Calculated properties

diffusive transport of tin along the Σ3[1-10](111) symmetric tilt GB in rhodium (fcc) by PBEsol (remark: the same calculation in r2SCAN missed its lab check) -> solute segregation energy from the preferred site in bulk rhodium (negative for binding) -0.03 eV